With r2SCAN, we obtain for Zn$_5$PdSc$_2$ [#63] an absorption cross section per unit volume of a small sphere in water from 400 to 700 nm of 20 μm²/μm³ and an absorption cross section per unit volume of a small sphere in water from 700 to 1350 nm of 4.2 μm²/μm³.

Calculations on Ga$_4$Pd$_3$Ca$_2$ [#64] with r2SCAN yield a DOS at E$_F$ of 0.44 per eV per atom.

With r2SCAN+rVV10, we obtain for C$_{14}$H$_8$Cl$_4$N$_2$OS [#2] a hole effective mass m$_h$* at 21° from the (100) normal of 16 m₀.

Calculations on CrSrTeO$_6$ [#163] with r2SCAN yield a hydrostatic pressure coefficient of the energy gap of -3.8 meV/GPa, a computed dE_g/d ln V of 0.37 eV, a computed direct band gap deformation potential ∂E$_g$,dir/∂ln V of 0.29 eV, a d ln M/d ln V of 0.24 and a hydrostatic bulk modulus of 95.8 GPa.

With r2SCAN, we obtain for CuCo$_5$Zr$_6$ [#71] a magnetic moment of 0.4 μB/atom.

Calculations on Tb$_2$CuS$_2$O$_{14}$Te$_2$ [#2] with r2SCAN+U yield an avg. Bader charge (Tb) of 2.32 e, an avg. Bader charge (Cu) of 1.27 e, an avg. Bader charge (Te) of 2.43 e, an avg. Bader charge (S) of 4.09 e and an avg. Bader charge (O) of -1.35 e.

Calculations on Ta$_2$Ca$_3$O$_8$ [#88] with r2SCAN with spin–orbit coupling yield a spin splitting ΔE$_{VB}$ of 0.00 meV, a k-linear spin-splitting coefficient of the valence band of 0.00 eV Å, a magnitude of the conduction-band spin splitting of 0.00 meV and a conduction-band spin-splitting coefficient α of 0.00 eV Å.

Calculations on CaNiRhAs2 [P4/nmm] with r2SCAN yield an intraband plasma frequency of 3.75 eV, a v$_F$,rms of 3.74 ×10⁵ m/s, a resistivity–mean free path product (ρλ) of 15.0 ×10⁻¹⁶ Ω m², a smallest intraband plasma frequency of 2.55 eV, a largest principal value of ω$_p$ of 4.22 eV and a ρλ product along the best axis of 11.9 ×10⁻¹⁶ Ω m².